Computed values

## ordered Ta3.5Nb0.5Pt (Amm2)
DFT-r2SCAN results
density of states N(E) averaged over approximately E_F ± 0.4 eV: 0.957 states/eV per atom
maximum zone-centre phonon frequency ω_max of the modelled cell: 206.8 cm⁻¹
Nb4Pt–Ta4Pt mixing energy (Fmmm endmembers as reference): 2.204 meV atom⁻¹

## Ga2Ni9Ge (P-3m1)
DFT-HSE06 results
density of states N(E) averaged over approximately E_F ± 0.4 eV: 0.216 states/eV per atom
spin polarization near E_F: 27.01 %
largest local spin magnetic moment μ_spin: 0.568 Bohr magnetons